Li2Ca(O2)2 [Pnnm] by r²SCAN => high-frequency dielectric constant 2.86, lowest zone-center optical phonon frequency 93 cm^-1, maximum phonon frequency ω_max at Γ (with NAC) 909 cm^-1
YSbSiO6 [P312, No. 149] by r²SCAN => static dielectric constant κ 12.2
LiSnSb2 [R-3m, No. 166] by r²SCAN => heat of formation -0.06 eV per atom
KInCl4 [Pnna, No. 52] by r²SCAN => ρ 2.63 g/cc, formation energy ΔEcp relative to the most competing phases 17 meV per atom, atomization energy per atom 3.10 eV per atom
MgMnO3 [R-3] by r²SCAN+U => ρ 4.37 g/cc, formation energy ΔEcp relative to the most competing phases -5 meV per atom
Na2MoO3(TeO3) [R3, No. 146] by r²SCAN => heat of formation -1.83 eV per atom
PbHg2S2Br2 [I212121] by r²SCAN+rVV10 => calculated energy band gap 1.86 eV
BaZnSbP [Imm2] by r²SCAN => atomic volume 26.5 A^3/atom
PbNbSe2 [P-6m2, No. 187] by r²SCAN+rVV10 => ρ 8.32 g/cc, atomization energy per atom 4.62 eV per atom, N(EF) 0.387 per eV per atom
OsIrBeB2 [P4/nmm, No. 129] by r²SCAN => heat of formation -0.34 eV per atom
K2SO4 [Fddd, No. 70] by r²SCAN => net magnetic moment μ 0.00 μB per atom
Mo2NH [R-3m, No. 166] by isotropic Eliashberg theory in PBEsol => Tc (isotropic Migdal–Eliashberg) 9.9 K
Lu4NH4 [P3m1] by r²SCAN+rVV10 => atomic volume 12.9 A^3/atom
TiMoN [P4/nmm, No. 129] by r²SCAN => net magnetic moment μ 0.00 μB per atom
Li3Y2Co9O18 [C2/m, No. 12], temperature: 300 by Boltzmann equation in PET-MAD, on a structure that the potential relaxed and DFT didn't => mean LTC at 300 K (phonon Boltzmann equation, machine-learned force field) 17.01 W/m-K, BTE-calculated κ_latt in the direction of easiest heat flow at 300 K (ML interatomic potential) 25.68 W/m-K, smallest principal value of the MLIP-based BTE lattice thermal conductivity tensor at 300 K 5.46 W/m-K, ratio of maximum to minimum directional lattice thermal conductivity at 300 K from the Boltzmann transport equation with a machine learning interatomic potential 4.70, isotropic average of κl at 300 K in the absence of isotopic disorder (MLFF-based Boltzmann transport calculation) 17.18 W/m-K, MLIP-predicted mean relative line width of the phonon modes at 300 K from the Peierls-Boltzmann equation 1.0 %
PtZnSi [Pnma, No. 62] by r²SCAN => solar absorptance αs (flat surface) 44 %, localised surface plasmon Q factor (−ε1/ε2) for 633 nm light 0.00, optical reflectance for 633 nm light 48 %, daylight transmittance at a film thickness of 10 nm 32 %